DFT results

At the r2SCAN+U+rVV10 level, Tl₃MnO₄ (P6₃) shows a V/N of 19 Å3/atom.

According to r²SCAN, CuSnCl₃ (R3c) has a V/N of 27 Å3/atom.

According to r2SCAN+U, LiMnRuO₄ (P3₁21) has a V/N of 11 Å3/atom.

At the r²SCAN level, AgCuPdO2 (P2) shows a V/N of 13 Å3/atom.